{"compound": "(0001)-oriented wurtzite Al₀.₆₇Sc₀.₃₃N between shorted (111)-oriented platinum electrodes", "system": "8 cation planes thick, ordered alloy with zigzag chains of the rarer cation, fcc Pt strained to fit the film, abrupt single-domain model, with 1/3 H added for each outermost cation at its top interface", "method": "PBEsol with a finer k-mesh on r2SCAN+rVV10 geometries", "remark": "not checked against measurements", "ΔE (Pup state minus P_down state) [J/m²]": 0.19}